fluorite-type scandium(II) hydride in Fm3̄m | GGA-PBEsol | N(E) within ~0.2 eV of EF: 0.234 states/eV per atom | Fermi velocity averaged over the Fermi surface: 5.661 10⁵ m/s